Simulation summary

We ran Quantum ESPRESSO (PBE) on 3.3 µm of 3C-BN, doped to 7e15 cm⁻³ (remark: an upper limit) and found that its log10 of the tunneling current density at breakdown is -20 A/cm².

We ran constrained RPA (on r2SCAN's bands without spin) on MnClF [Pmmn] (bands: r2scan) and found that its cRPA Hubbard U for the frontier d bands is 6.5 eV, its cRPA Hund's coupling J for the frontier d bands is 0.55 eV, its U/W (cRPA, frontier d bands) is 2.46 and its ratio of the intersite electron-transfer energy cost to the hopping-induced orbital broadening is 9.43.

We ran DFT-HSE06 on Pr3ZnPO4 [R-3m] (remark: 4f levels left out) and found that its calculated E$_g$^dir is 2.19 eV.

We ran HSE06 defect energies in mass action on 4H-SiC, doped with 10^20.1 cm⁻³ Al and 10^19 cm⁻³ N, grown at 1600 °C with anion share 1 and found that its log10 of the p-type carrier density in 1/cm³ is 18.98, its log10 of the number of compensating elementary charges per cm³ is 18.27 and its dopant chemical potential relative to saturation is 0.401 eV.